[DFT (r2SCAN)] amorphous InGaZnO4 with a low mass density of 4.75 g cm⁻³, O atom (of a hydroxyl; neighbours Zn at 2.00 Å (which has 4 O), Zn at 2.01 Å (4 O), Zn at 2.06 Å (4 O); H at 0.998 Å; 1.0 Å from the defect) at interstitial H (charge -1; as a hydroxyl; nearest metals Zn at 2.4 Å, Zn at 2.4 Å, Zn at 2.5 Å, Zn at 2.5 Å and Ga at 2.6 Å) (remark: not checked against measurements; a learned potential made the glass; it may ionize in a larger cell; metals trap two of the electrons, and in HSE06 such forms are almost never as stable as charge +1; without the cell's charged background, about 0.2 eV higher per unit of positive charge; with the core hole its sign may differ): O 1s BE shift (initial state only) vs. mean O BE of the defect-free film = 0.51 eV, initial-state ΔBE(O 1s) vs. the same atom without the defect = 0.56 eV